r²SCAN gives an In atom (bonded to 5 O; 3.93 Å from the defect) at an O vacancy holding one H (charge -1; as H on metal; the missing O was bonded to 1 In, 1 Ga and 1 Zn; nearest metals Ga at 1.5 Å, Zn at 1.9 Å, In at 2.0 Å, Zn at 3.4 Å and Zn at 3.7 Å) in amorphous In-Ga-Zn-O (In:Ga:Zn = 2:1:2) (remark: such values missed their lab check, which had only other elements; a learned potential made the glass; it may ionize in a larger cell; metals trap two of the electrons, and in HSE06 such forms are almost never as stable as charge +1) a quadrupole coupling C_Q of ¹¹⁵In of 79 MHz and a field-gradient asymmetry η of 0.72.

HSE06 on r2SCAN geometries predicts that an In atom (bonded to 5 O; 3.16 Å from the defect) at interstitial H (charge +1; as a hydroxyl; nearest metals Zn at 2.4 Å, Zn at 2.5 Å, In at 2.7 Å, In at 2.7 Å and Zn at 3.0 Å) in amorphous ternary oxide containing indium and zinc in a mole ratio of 1 to 2 (remark: such values missed their lab check, which had only other elements; a learned potential made the glass) has a quadrupole coupling C_Q of ¹¹⁵In of -138 MHz.